formula & case & theory & remark & decadic logarithm of the reactive sticking coefficient at 300 °C in the absence of blocking by the layer \\
\hline
the reaction HCOOH* → HCO* + OH* on Mo(110) precovered with 1.7 C6H6 per nm² & 1.75 nm² cell & harmonic transition-state theory on RPBE//rev-vdW-DF2 & any barrier to entering the layer is left out & -1.2 \\